{"formula": "amorphous In-Ga-Zn oxide (In:Ga:Zn = 1:1:2)", "case": "Ga atom (bonded to 4 O; 3.43 Å from the defect) at an O vacancy (charge +2; the missing O was bonded to 1 In and 2 Ga; nearest metals In at 2.2 Å, Ga at 3.0 Å, Ga at 3.0 Å, Zn at 3.1 Å and Ga at 3.4 Å)", "xc": "LAK on r2SCAN geometries", "remark": "such values missed their lab check; a learned potential made the glass", "quadrupole coupling C_Q of ⁷¹Ga [MHz]": 21.3}
{"formula": "CH3CHNCH3 on the Sc/Si-terminated ScSi(010) surface (c < a < b setting)", "xc": "optB88-vdW//rev-vdW-DF2", "remark": "the same calculation in rev-vdW-DF2 missed its lab check; the program warned about an electronic state", "adsorption energy (negative if bound) [eV]": -1.66, "formation energy (against CH4(g), NH3(g) and H2(g)) [eV]": 1.75}
{"formula": "amorphous phase of In-Ga-Zn-O with 1:3:2 cation stoichiometry", "case": "O atom (neighbours Zn at 1.93 Å (which has 4 O), Zn at 2.05 Å (4 O), In at 2.07 Å (4 O), Zn at 2.39 Å (5 O); 2.74 Å from the defect) at interstitial H (charge 0; as H on metal; nearest metals In at 2.2 Å, Ga at 2.7 Å, Ga at 2.9 Å, Zn at 3.0 Å and Zn at 3.0 Å)", "xc": "LAK on r2SCAN geometries", "remark": "a learned potential made the glass; this form is never the stable one in HSE06", "isotropic ¹⁷O hyperfine coupling [MHz]": -10.6, "principal ¹⁷O hyperfine value (smallest in size) [MHz]": 1.4, "principal ¹⁷O hyperfine value (middle in size) [MHz]": 1.5, "principal ¹⁷O hyperfine value (largest in size) [MHz]": -34.6}
{"formula": "CH2C(O)CHC(CH2)O* on Rh(211)", "xc": "RPBE//rev-vdW-DF2", "remark": "the same calculation in rev-vdW-DF2 missed its lab check", "formation energy (against CH4(g), H2O(g) and H2(g)) [eV]": 6.92}
{"formula": "rutile GeO2", "case": "Ge-site Mg (Mg(Ge)), Δμ_i = 0 for all elements, relative to the elemental phases", "xc": "rev-vdW-DF2 with HSE06 band edges", "remark": "not checked against measurements", "formation energy with Fermi level in mid gap [eV]": 0.36, "most stable charge with Fermi level in mid gap [e]": -2}
{"formula": "bare TiN(100)", "case": "reaction Mo(NtBu)2(NMe2)2 → Mo(NtBu)2(NMe2)* + NMe2* (Mo(NtBu)2(NMe2)2 = bis(tert-butylimido)bis(dimethylamido)molybdenum) at a full inhibitor layer of butanethiol (bound by BuSH → C4H9S* + ½ H2; 5.6 per nm²), 1.78 nm² cell, gas at 10 Pa", "xc": "transition-state theory on r2SCAN+rVV10", "remark": "not checked against measurements; a surface atom is drawn up, over an unknown barrier; from a constrained structure, not a true saddle; its electronic state is in doubt; the reference layer relaxed to a lower form; with estimated vibrations", "Arrhenius activation energy of the reaction from the adsorbed state (250 °C) [eV]": 5.79, "log10 of the prefactor of the reaction from the adsorbed state in s⁻¹ (250 °C)": 8.6, "log10 of the rate constant of the reaction from the adsorbed state in s⁻¹ (250 °C)": -47.3, "log10 of the reaction probability per collision (250 °C)": -62.4}
{"formula": "C at the Σ5 (310)[001] symmetric tilt grain boundary in bcc Mo", "case": "one solute atom per 0.78 nm²", "xc": "r²SCAN", "remark": "not checked against measurements", "free-surface segregation energy from an interstitial site in bulk Mo (negative if bound) (solute at its most stable site on either fracture surface) [eV]": -2.58}
{"formula": "methylated a-SiO2 (SiOCH model) with 2.8 Si-CH3 and 1.4 OH per nm²", "case": "reaction O-H* + Ru(dmbd)(CO)3 → O-Ru(CO)3(dmbd·H)* (Ru(dmbd)(CO)3 = tricarbonyl(2,3-dimethylbutadiene)ruthenium), 1.45 nm² periodic slab, gas held at 10 Pa", "xc": "transition-state theory on HSE06-D3(BJ)//r2SCAN+rVV10", "remark": "r2SCAN+rVV10 missed its lab check on sticking probabilities; a lower path may exist; one patch of a glass that a learned potential made; the product can fall back, so it assumes a further step that takes 1 s; the slab may have a lower form", "log10 of the net rate per site in s⁻¹, ignoring competing reactions (150 °C)": -9.0, "log10 of the net rate per site in s⁻¹, ignoring competing reactions (250 °C)": -9.9, "log10 of the net rate per site in s⁻¹, ignoring competing reactions (350 °C)": -10.7, "log10 of the net rate per site in s⁻¹, ignoring competing reactions (450 °C)": -11.3}
{"formula": "monoclinic HfO2", "sg": "#14", "case": "Hf-site Ba (Ba(Hf))", "xc": "DD-RSH-CAM", "distance from the Ba atom to its nearest neighbour, O (charge 0) [Å]": 2.34, "displacement of the Ba atom from the lattice site (charge 0) [Å]": 0.33, "distance from the Ba atom to its nearest neighbour, O (charge -1) [Å]": 2.34, "displacement of the Ba atom from the lattice site (charge -1) [Å]": 0.42, "distance from the Ba atom to its nearest neighbour, O (charge -2) [Å]": 2.32, "displacement of the Ba atom from the lattice site (charge -2) [Å]": 0.23}
{"formula": "(Al, Ta) co-doped rutile TiO2 with 2 Al and 2 Ta on Ti sites in 8 formula units", "case": "lowest arrangement found, stress-free, space group Imma, the ideal rutile cell's axes a ≤ b", "xc": "r2SCAN+rVV10", "remark": "this method missed its lab check; undoped rutile TiO2 comes out much too soft", "soft-mode frequency along a [cm-1]": 118, "soft-mode frequency along b [cm-1]": 118, "soft-mode frequency along c [cm-1]": 127, "soft-mode share of the ionic permittivity along a": 0.46, "soft-mode share of the ionic permittivity along b": 0.46, "soft-mode share of the ionic permittivity along c": 0.54}
{"formula": "Al monovacancy on the mixed Al–Cu termination of C2/m CuAl(20-1)", "case": "ideal cut, cell with β = 125°", "xc": "RPBE + transition-state theory with r2SCAN vibrations", "remark": "the same calculation in r2SCAN missed its lab check on pure metals' adatoms; a lower form of the defect may exist; another, rearranged cut of this plane is lower; this ideal face wouldn't be stable in equilibrium", "log10 of the defect's own diffusion coefficient in cm²/s at 300 °C (across [0-10])": -8.1, "log10 of the surface mass-transport diffusivity δD in cm³/s at 100 °C (across [0-10], stoichiometric crystal)": -30.4, "log10 of the surface mass-transport diffusivity δD in cm³/s at 300 °C (across [0-10], stoichiometric crystal)": -22.7, "log10 of the surface mass-transport diffusivity δD in cm³/s at 400 °C (across [0-10], stoichiometric crystal)": -20.6}
{"formula": "gas-phase DEA reaction SiCl2I + e⁻ → SiCl2⁻ + I", "xc": "B2GP-PLYP-D3(BJ)//ωB97X-D3(BJ)", "remark": "not checked against measurements", "thermochemical threshold energy at 0 K [eV]": 0.28}
{"formula": "Ru(0001), with a full layer of H in fcc hollows", "case": "butanethiol adsorbed, 1.01 nm² cell", "xc": "r2SCAN+rVV10", "change in the cell's dipole moment on adsorption (positive if its positive end points outward) [e Å]": 0.29, "change in work function on adsorption [eV]": -0.51, "zero-point correction to the adsorption energy [eV]": 0.01, "harmonic entropy of adsorption (250 °C, 1 bar) [J/(mol K)]": -167}
{"formula": "La in place of Hf at the 180° domain wall on (100) in polar orthorhombic (Pca21) Hf0.5Zr0.5O2", "case": "with the tetragonal pattern kept and the polar layers in register, cations ordered in planes that alternate along c, charge -1, defect at (0, 0, 0) of the non-polar parent's cell, one defect per 51 Å² of wall, wall moving with oxygen staying in its cation tetrahedron", "xc": "LDA on r2SCAN+rVV10 geometries", "remark": "not checked against measurements; the fixed cell favours places midway through a step; depends on the cell's width; uncorrected for its images' field, which can attract the wall", "highest overall climb for the wall to pass the defect (easier direction) [eV]": 0.389, "highest overall climb for the wall to pass the defect (harder direction) [eV]": 0.390}
{"formula": "a single Ru adatom on Cu(100) with Al in a quarter of its top layer", "xc": "GGA-PBEsol", "remark": "not checked against measurements; the added element's arrangement is assumed", "hopping diffusion barrier in the easiest direction [eV]": 0.948, "barrier for exchange with a surface atom [eV]": 0.766}
{"formula": "diamond cubic Si", "case": "F–C complex (F(i)–C(Si)), charge 0, spin 1/2, about Cs symmetry, nucleus: Si with 4 Si at 2.33 to 2.36 Å, 3.47 Å from the atom with the most spin, mean of 2 alike", "xc": "HSE", "remark": "this charge is never the stable one; probably depends on the cell's size; the isotropic part lacks core polarization", "isotropic ²⁹Si hyperfine coupling a [MHz]": -20.1, "axial ²⁹Si hyperfine coupling b (A∥ = a + 2b) [MHz]": -0.32}
{"formula": "gas-phase DEA reaction (CF3)2CHOH + e⁻ → CF3CH(O)CF3⁻ + H", "case": "parent molecule: hexafluoroisopropanol", "xc": "ωB97M-V//ωB97X-D3(BJ)", "remark": "not checked against measurements", "thermochemical threshold energy at 0 K [eV]": 1.31}
{"formula": "individual Ru atom on free-standing graphene with a pore-6 defect (six atoms of one ring removed) and 6 N substitutionals on the rim sites", "xc": "HSE06+rVV10 on r2SCAN+rVV10 geometries", "remark": "the same calculation in r2SCAN+rVV10 missed its lab check", "binding energy (at its deepest site, against the free atom, positive if bound) [eV]": 4.27, "energy relative to an adatom on the pristine sheet (at its deepest site) [eV]": -2.91}
{"formula": "bare (0001) surface of α-Al2O3", "case": "C atom (in CH3Al; bonded to 3 H and Al) of reacted AlHMe2 (split into CH3Al (on O), H (on Al) and CH3 (on Al)), adsorbed at an areal density of 0.73/nm²", "xc": "HSE06 ΔSCF on r2SCAN+rVV10 geometries", "remark": "its lab check passed, but had no case like this; other products may be lower", "core-level C 1s binding energy (from the vacuum level of the adsorbate-free surface, calibrated to one measured line) [eV]": 288.12}
{"formula": "wurtzite GaN with Zn on 12.5% of the cation sites and Sn on 12.5% of the cation sites", "case": "stress-free, one quasi-random Ga36Zn6Sn6N48 cell", "xc": "LDA", "remark": "not checked against measurements", "lattice constant a [Å]": 3.202, "lattice constant c [Å]": 5.208}
{"formula": "C14 ZrOs2", "case": "cell and coordinates from the r²SCAN meta-GGA", "xc": "GGA-PBEsol", "product ρλ of resistivity and mean free path (constant mean free path, along a) [×10⁻¹⁶ Ω m²]": 20.1, "product ρλ of resistivity and mean free path (constant mean free path, along c) [×10⁻¹⁶ Ω m²]": 11.4, "product ρλ of resistivity and mean free path (constant mean free path, from the conductivity's mean over directions) [×10⁻¹⁶ Ω m²]": 16.0}
{"formula": "NiCl2(10-14) surface", "case": "reaction Ni* + THF(g) → Ni(THF)* at a top Ni atom (originally bonded to 5 Cl), surface area of 1.44 nm² per cell", "xc": "HSE06-D3(BJ)//r2SCAN+rVV10", "remark": "not checked against measurements", "reaction energy of the ligand's uptake [eV]": -1.00}
{"formula": "two-atom system of uncharged V and Ru in free space", "case": "lowest electronic state found, relative to the separated-atom limit", "xc": "scalar-relativistic PBE0", "remark": "not checked against measurements", "interaction energy (0.25 Å apart) [eV]": 10359.7, "interaction energy (0.3 Å apart) [eV]": 6832.1, "interaction energy (0.35 Å apart) [eV]": 4564.5, "interaction energy (0.4 Å apart) [eV]": 3182.6, "interaction energy (0.45 Å apart) [eV]": 2286.1, "interaction energy (0.5 Å apart) [eV]": 1678.0}
{"formula": "gas-phase dissociation Ru(EtCp)(dmpd) → Ru(EtCp) + dmpd", "case": "dmpd: 2,4-dimethylpentadienyl", "xc": "B2GP-PLYP-D3(BJ)//ωB97X-D3(BJ)", "remark": "not checked against measurements; spin-contaminated", "bond dissociation energy at 0 K [eV]": 5.72}